Simulation summary

Mg4MnPd5 (P4/mmm), (110) surface, 6.4 Å film; HSE12s (remark: not the ground state); spin polarisation in the vicinity of the Fermi level -2.18 %; largest single-site spin moment (m_max) 4.645 Bohr magnetons
Mg2VO4 (Fd-3m), Cl substituting for O, 6.25% Cl; DFT (r2SCAN); spin polarisation in the vicinity of the Fermi level 99.98 %; net magnetic moment of the simulation cell (spin only) 5 Bohr magnetons; largest single-site spin moment (m_max) 1.504 Bohr magnetons
(110)-oriented Hf3ZrFe4 surface (P4/mmm, No. 123), 6.6 Å film; DFT (PBEsol); spin polarisation in the vicinity of the Fermi level -47.80 %; largest single-site spin moment (m_max) 1.149 Bohr magnetons
MgSc3S (Pm-3m, No. 221), Mn-for-Mg substitution (Mn_Mg), 1 in 8; DFT (PBEsol); spin polarisation in the vicinity of the Fermi level -3.78 %; net magnetic moment of the simulation cell (spin only) 3.287 Bohr magnetons; largest single-site spin moment (m_max) 3.995 Bohr magnetons
YPt2Ni3 (P6/mmm, No. 191); HISS (remark: doubtful); spin polarisation in the vicinity of the Fermi level -29.05 %; largest single-site spin moment (m_max) 0.680 Bohr magnetons
(100)-oriented Gd2Pd2In surface (P4/mbm, No. 127), 3.8 Å film; hybrid DFT (HSE06); spin polarisation in the vicinity of the Fermi level 6.54 %; largest single-site spin moment (m_max) 7.123 Bohr magnetons
L12 FePd3 (Pm-3m), (311) surface, 4.6 Å film; DFT (r2SCAN) (remark: doubtful); spin polarisation in the vicinity of the Fermi level -37.02 %
TiCl3 (C2/c, No. 15); rVV10 (remark: doubtful: the average over energy may be far from the value at the Fermi level itself, and can even change the other way); spin polarisation in the vicinity of the Fermi level 86.98 %
(100)-oriented FePt2Ni surface (I-4m2, No. 119), 5.6 Å film; r²SCAN+rVV10 (remark: doubtful); spin polarisation in the vicinity of the Fermi level -51.50 %
alpha-Sn (Fd-3m), Fe substituting for Sn, 3.12% Fe; DFT (r2SCAN) (remark: doubtful); spin polarisation in the vicinity of the Fermi level 23.82 %; net magnetic moment of the simulation cell (spin only) 4.734 Bohr magnetons
MnFe3 (I4/mmm), (100) surface, 3.4 Å film; DFT (PBEsol); spin polarisation in the vicinity of the Fermi level -39.43 %
ErIr2Si2 (I4/mmm, No. 139), neutral Er-site vacancy (V_Er), 25-atom cell; HSE12s; spin polarisation in the vicinity of the Fermi level 0.39 %; net magnetic moment of the simulation cell (spin only) 12.2 Bohr magnetons; largest single-site spin moment (m_max) 3.038 Bohr magnetons
SrCuGe (P-6m2), Fe substituting for Cu, 1 in 8; DFT (r2SCAN); spin polarisation in the vicinity of the Fermi level 6.78 %; net magnetic moment of the simulation cell (spin only) 2.689 Bohr magnetons; largest single-site spin moment (m_max) 2.859 Bohr magnetons
GdPt2In, (10-10)-cut slab, about 8 Å thick, with Y for the outermost Gd; DFT (PBEsol); spin polarisation in the vicinity of the Fermi level 0.39 %; largest single-site spin moment (m_max) 6.922 Bohr magnetons
cubic perovskite SrFeO3, Nb-for-Sr substitution (Nb_Sr), 1 in 8; r²SCAN+rVV10 (remark: doubtful); spin polarisation in the vicinity of the Fermi level 0.39 %
full-Heusler MnCo2Ge, Li-for-Co substitution (Li_Co), 1 in 16; DFT (PBEsol) (remark: doubtful: the average over energy may be far from the value at the Fermi level itself, and can even change the other way); spin polarisation in the vicinity of the Fermi level 64.17 %
CoNi2Cu2Al5 (P4mm), (110) surface, 6.1 Å film; hybrid DFT (HSE06); spin polarisation in the vicinity of the Fermi level 16.36 %; largest single-site spin moment (m_max) 1.661 Bohr magnetons
Ti3Co8Al (Pmmm, No. 47); SOGGA; spin polarisation in the vicinity of the Fermi level -11.58 %; largest single-site spin moment (m_max) 0.338 Bohr magnetons
(110)-oriented TaCoAl2 surface (P4/mmm, No. 123), 6.0 Å film; DFT (r2SCAN) (remark: doubtful); spin polarisation in the vicinity of the Fermi level 0.84 %
(110)-oriented MnPd3Ga2 surface (P4/mmm, No. 123), 6.6 Å film; DFT (PBEsol); spin polarisation in the vicinity of the Fermi level -22.49 %; largest single-site spin moment (m_max) 4.121 Bohr magnetons
corundum-type V2O3 (R-3c), (11-20) surface, 7.2 Å film; r²SCAN+D3(BJ)-ATM; spin polarisation in the vicinity of the Fermi level 100 %
C15 YbFe2 (Fd-3m, No. 227); DFT (PBEsol) (remark: 4f moments left out); spin polarisation in the vicinity of the Fermi level -32.30 %; largest single-site spin moment (m_max) 1.676 Bohr magnetons
WIrO6 (Fm-3m, No. 225), Mo-for-W substitution (Mo_W), 1 in 4; DFT (PBEsol) (remark: doubtful); spin polarisation in the vicinity of the Fermi level 9.15 %; net magnetic moment of the simulation cell (spin only) 4.745 Bohr magnetons; largest single-site spin moment (m_max) 0.439 Bohr magnetons
(100)-oriented CePd2Si2 surface (I4/mmm, No. 139), 8.3 Å film; DFT (PBEsol); spin polarisation in the vicinity of the Fermi level 52.95 %; largest single-site spin moment (m_max) 0.879 Bohr magnetons